SevenNet-l3i5 (machine-learned potential) predicts that Ga3Co [P42/mnm] (uniaxial strain ∥ [100]: +1%) has an E(ε) − E(0) of 0.412 meV per atom and an axial stress under uniaxial loading (tensile positive) of 0.828 GPa.
MACE-MPA-0 (machine-learned potential) gives Sc2InGaO6 [R3] (+1% biaxial strain in the (0001) plane) an E(ε) − E(0) of 2.428 meV per atom and a direction-averaged in-plane stress σip (positive for tension) of 3.260 GPa.
MACE-MPA-0 (machine-learned potential) predicts that VTi3O8 [C2/m] (ε_biax = -0.75% in the (100) plane) has an E(ε) − E(0) of 1.078 meV per atom and a direction-averaged in-plane stress σip (positive for tension) of -2.169 GPa.
PBEsol predicts that BaCaTi2O6 [Fm-3m] (+3% biaxial strain in the (110) plane) has an E(ε) − E(0) of 23.40 meV per atom and a direction-averaged in-plane stress σip (positive for tension) of 9.965 GPa.
r²SCAN predicts that elemental silicon [C2/m] (ε_biax = +0.8% in the (001) plane) has an E(ε) − E(0) of 1.413 meV per atom and a direction-averaged in-plane stress σip (positive for tension) of 1.338 GPa.
Stillinger-Weber (force field) predicts that Zn3Cd5SSe7 [R3m] (-3.6% (0001) biaxial strain, out-of-plane dimension fixed) has an E(ε) − E(0) of 32.13 meV per atom and a direction-averaged in-plane stress σip (positive for tension) of -5.831 GPa.
PBE predicts that cubic potassium metatantalate (ε_biax = +0.8% in the (111) plane) has an E(ε) − E(0) of 1.831 meV per atom and a direction-averaged in-plane stress σip (positive for tension) of 2.837 GPa.
PET-OMat-S (machine-learned potential) gives scandium orthoaluminate [C2/m] (+1.5% (001) biaxial strain, out-of-plane dimension fixed) an E(ε) − E(0) of 6.059 meV per atom and a direction-averaged in-plane stress σip (positive for tension) of 5.863 GPa.
PBEsol gives TiZr2Pb3O9 [Pm] (ε_biax = +2% in the (001) plane) an E(ε) − E(0) of 5.371 meV per atom and a direction-averaged in-plane stress σip (positive for tension) of 3.197 GPa.
LDA gives TiSnS2Se2 [P3m1] (ε_biax = +1% in the (0001) plane) an E(ε) − E(0) of 1.847 meV per atom and a direction-averaged in-plane stress σip (positive for tension) of 1.235 GPa.
PET-OMat-S (machine-learned potential) gives Si4Ge3Sn [Pm] (-1% biaxial strain in the (001) plane) an E(ε) − E(0) of 2.229 meV per atom and a direction-averaged in-plane stress σip (positive for tension) of -1.547 GPa.
CHGNet 0.3.0+D3(BJ) (machine-learned potential) predicts that AlInS3 [Cm] (uniaxial strain ∥ [010]: -1%) has an E(ε) − E(0) of 0.423 meV per atom and an axial stress under uniaxial loading (tensile positive) of -0.637 GPa.
PBEsol predicts that CuK5Se3 [P-62m] (ε_biax = -1.5% in the (0001) plane) has an E(ε) − E(0) of 2.831 meV per atom and a direction-averaged in-plane stress σip (positive for tension) of -0.855 GPa.
PBEsol predicts that cubic perovskite caesium cadmium fluoride (ε_biax = +3% in the (111) plane) has an E(ε) − E(0) of 7.896 meV per atom and a direction-averaged in-plane stress σip (positive for tension) of 2.543 GPa.
PET-MAD-S 1.6 (machine-learned potential) gives Zr6CN3 [R3] (-4.5% biaxial strain in the (0001) plane) an E(ε) − E(0) of 71.92 meV per atom and a direction-averaged in-plane stress σip (positive for tension) of -18.61 GPa.
PBEsol gives ZrY2O5 [C2/c] (ε_biax = +2.25% in the (001) plane) an E(ε) − E(0) of 11.14 meV per atom and a direction-averaged in-plane stress σip (positive for tension) of 5.698 GPa.
r²SCAN predicts that Ga6InAlSb8 [F-43m] (ε_biax = +3% in the (110) plane) has an E(ε) − E(0) of 17.57 meV per atom and a direction-averaged in-plane stress σip (positive for tension) of 3.039 GPa.
r²SCAN gives ZrHf5N6 [P-6m2] (ε_biax = -3% in the (0001) plane) (remark: doubtful) an E(ε) − E(0) of 46.24 meV per atom.
PET-OMAD-S (machine-learned potential) predicts that wurtzite indium monoarsenide [P63mc] (uniaxial strain ∥ [1-100]: +2%) has an E(ε) − E(0) of 2.185 meV per atom and an axial stress under uniaxial loading (tensile positive) of 1.249 GPa.
r2SCAN+D3(BJ) gives ordered MgS0.5Se0.5 [P3m1] (uniaxial strain ∥ [0001]: +1%) an E(ε) − E(0) of 0.410 meV per atom and an axial stress under uniaxial loading (tensile positive) of 0.596 GPa.
PBEsol gives HfO2 [P42/nmc] (-3.6% biaxial strain in the (001) plane, other dimensions held) an E(ε) − E(0) of 62.72 meV per atom and a direction-averaged in-plane stress σip (positive for tension) of -27.42 GPa.
rigid-ion Morse (force field) predicts that ZrTiO4 [P2/c] (-1.2% biaxial strain in the (001) plane) has an E(ε) − E(0) of 4.130 meV per atom and a direction-averaged in-plane stress σip (positive for tension) of -4.313 GPa.
PET-OMat-S (machine-learned potential) predicts that Al3AsSb2 [Imm2] (ε_biax = +1.6% in the (001) plane) has an E(ε) − E(0) of 3.723 meV per atom and a direction-averaged in-plane stress σip (positive for tension) of 1.297 GPa.
PBEsol predicts that B20 cobalt monosilicide (ε_biax = -3% in the (001) plane) has an E(ε) − E(0) of 28.82 meV per atom and a direction-averaged in-plane stress σip (positive for tension) of -15.07 GPa.
rigid-ion Morse (force field) predicts that SnTiBa2O6 [P4/mmm] (ε_biax = +1% in the (110) plane) has an E(ε) − E(0) of 1.993 meV per atom and a direction-averaged in-plane stress σip (positive for tension) of 2.346 GPa.
MACE-MPA-0 (machine-learned potential) predicts that CdHgSSe [R3m] (-1.5% uniaxial strain along [0001], other dimensions held) has an E(ε) − E(0) of 1.572 meV per atom and an axial stress under uniaxial loading (tensile positive) of -1.177 GPa.
PET-OMat-S (machine-learned potential) predicts that Sn3ScSi4 [Pm-3m] (+1.5% (001) biaxial strain, out-of-plane dimension fixed) has an E(ε) − E(0) of 3.543 meV per atom and a direction-averaged in-plane stress σip (positive for tension) of 1.546 GPa.
PBE+D3(BJ) gives MgSn3O4 [Cm] (+1.2% uniaxial strain along [001]) an E(ε) − E(0) of 0.434 meV per atom and an axial stress under uniaxial loading (tensile positive) of 0.702 GPa.
PET-OMAD-S (machine-learned potential) gives a two-dimensional structure of ordered WS1.5Se0.5 (biaxial strain ε∥ = +4%) an E(ε) − E(0) of 48.13 meV per atom and a mean in-plane 2D stress (positive = tensile) of 6.066 N/m.
MACE-MPA-0 (machine-learned potential) gives Mn2CoFe [F-43m] (ε_biax = +1% in the (111) plane) an E(ε) − E(0) of 2.002 meV per atom and a direction-averaged in-plane stress σip (positive for tension) of 2.806 GPa.
PET-OMat-S+D3(BJ) (machine-learned potential) gives CuPt-ordered Ga0.5Al0.5As (uniaxial ε_[0001] = +1.5%, ε⊥ = 0) an E(ε) − E(0) of 2.173 meV per atom and an axial stress under uniaxial loading (tensile positive) of 2.028 GPa.
PET-OMat-S (machine-learned potential) gives ordered Ge0.5Sn0.5C [R3m] (uniaxial strain ∥ [0001]: +2.4%) an E(ε) − E(0) of 7.037 meV per atom and an axial stress under uniaxial loading (tensile positive) of 6.216 GPa.